Simulation summary

With r2SCAN, we obtain for H at an interstitial site in amorphous In-Ga-Zn oxide (In:Ga:Zn = 3:1:1 at. ratio) (Q = -1, H coordination: 1 × Zn at 1.63 Å, 2 × In at 1.87, 2.29 Å, H to nearest O: 2.44 Å) (remark: a learned potential made the glass; this method's wavenumbers just missed their lab check) a highest harmonic wavenumber of H of 1777 cm-1 and a Bader charge of H of -0.46 e.
With r2SCAN, we obtain for an O vacancy holding one H in amorphous InGaZnO4 of low density (4.75 g/cm³) (charge +1, with H bonded to Ga at 1.60 Å, Zn at 2.03 Å, and 2.49 Å from the nearest O) (remark: a learned potential made the glass; this method's wavenumbers just missed their lab check) a highest harmonic wavenumber of H of 1690 cm-1 and a Bader charge of H of -0.44 e.
Calculations on H at an interstitial site in amorphous In-Ga-Zn oxide (In:Ga:Zn = 2:3:1 at. ratio) (q = -1, d(H–In) = 1.86 Å, 1.96 Å, d_min(H···O) = 2.39 Å) with r2SCAN (remark: a learned potential made the glass; this method's wavenumbers just missed their lab check) yield a highest harmonic wavenumber of H of 1582 cm-1 and a Bader charge of H of -0.46 e.
With r2SCAN, we obtain for H interstitial in amorphous In-Ga-O (In:Ga = 2:1) (defect charge -1, H bridging Ga and In at 1.72 and 1.90 Å respectively, H to nearest O 2.52 Å) (remark: a learned potential made the glass; this method's wavenumbers just missed their lab check) a highest harmonic wavenumber of H of 1577 cm-1 and a Bader charge of H of -0.46 e.
With r2SCAN, we obtain for H at an interstitial site in amorphous In-Ga-Zn oxide (In:Ga:Zn = 2:2:1 at. ratio) (q = -1, d(H–In) = 1.84 Å, 1.90 Å, d_min(H···O) = 2.52 Å) (remark: a learned potential made the glass; this method's wavenumbers just missed their lab check) a highest harmonic wavenumber of H of 1566 cm-1 and a Bader charge of H of -0.42 e.
Calculations on one H substituting for O in amorphous In-Ga-Zn oxide (In:Ga:Zn = 1:3:2) (q = -1, d(H–Zn) = 1.64 Å, 1.71 Å, d_min(H···O) = 2.62 Å) with r2SCAN (remark: a learned potential made the glass; this method's wavenumbers just missed their lab check) yield a highest harmonic wavenumber of H of 1759 cm-1 and a Bader charge of H of -0.46 e.
Calculations on an O vacancy holding one H in amorphous In-Zn oxide (In:Zn = 1:1) (charge +1, with H bonded to In at 1.86 Å, Zn at 1.90 Å, In at 2.17 Å, and 2.74 Å from the nearest O) with r2SCAN (remark: a learned potential made the glass; this method's wavenumbers just missed their lab check) yield a highest harmonic wavenumber of H of 1378 cm-1 and a Bader charge of H of -0.46 e.
With r2SCAN, we obtain for interstitial H in amorphous In-Ga-Zn oxide (In:Ga:Zn = 3:2:1) (charge -1, with H bonded to Ga at 1.57 Å, Zn at 1.82 Å, and 2.29 Å from the nearest O) (remark: a learned potential made the glass; this method's wavenumbers just missed their lab check) a highest harmonic wavenumber of H of 1929 cm-1 and a Bader charge of H of -0.41 e.
With r2SCAN, we obtain for H interstitial in amorphous In-W-O (In:W = 5:1) (defect charge -1, H bridging W and In at 1.69 and 2.28 Å respectively, H to nearest O 2.06 Å) (remark: a learned potential made the glass; this method's wavenumbers just missed their lab check) a highest harmonic wavenumber of H of 2005 cm-1 and a Bader charge of H of -0.30 e.
Calculations on H at an interstitial site in amorphous In-Sn-Zn oxide (In:Sn:Zn = 3:1:2 at. ratio) (total charge -1, r(In–H) = 1.81 Å, r(H···O) = 2.62 Å to the nearest O) with r2SCAN (remark: a learned potential made the glass; this method's wavenumbers just missed their lab check) yield a highest harmonic wavenumber of H of 1481 cm-1 and a Bader charge of H of -0.44 e.
With r2SCAN, we obtain for H interstitial in amorphous In2O3 (q = -1, d(H–In) = 1.94 Å, 2.08 Å, d_min(H···O) = 2.66 Å) (remark: a learned potential made the glass; this method's wavenumbers just missed their lab check) a highest harmonic wavenumber of H of 1238 cm-1 and a Bader charge of H of -0.47 e.
Calculations on an O vacancy holding one H in amorphous In-Ga-Zn oxide (In:Ga:Zn = 1:4:1) (charge +1, with H bonded to Ga at 1.59 Å, and 2.52 Å from the nearest O) with r2SCAN (remark: a learned potential made the glass; this method's wavenumbers just missed their lab check) yield a highest harmonic wavenumber of H of 1755 cm-1 and a Bader charge of H of -0.43 e.